Calculated properties

Compound & Space group & System & Functional & Remark & Result \\
\hline
gas-phase dissociative electron attachment e⁻ + Ti(C5Me5)(OMe) → Ti(C5Me5) + OCH3⁻ & - & - & r2SCAN-D4//ωB97X-D3(BJ) & not checked against measurements; a ground state's spin is unsure & thermochemical threshold at 0 K 3.49 eV \\
cubic Rh & Fm-3m, #225 & unsupported Ø 0.81 nm nanowire with [110] axial orientation, made, 10 atoms/cell & r2SCAN & this method missed its lab check on elements' work functions; magnetic here, unlike the bulk, perhaps spuriously & work function Φ 4.67 eV \\